First-principles data

InGaZnO<sub>4</sub> in a low-density amorphous state at 5.53 g/cm³, O atom (bonded to 2 In and 1 Zn; 3.58 Å from the defect) at interstitial H (charge -1; as a hydroxyl; nearest metals In at 2.6 Å, Ga at 2.6 Å, Ga at 3.1 Å, In at 3.3 Å and Ga at 3.4 Å) by LAK on r2SCAN geometries (remark: such values missed their lab check; a learned potential made the glass; metals trap two of the electrons, and in HSE06 such forms are almost never as stable as charge +1) => ¹⁷O C_Q 4.64 MHz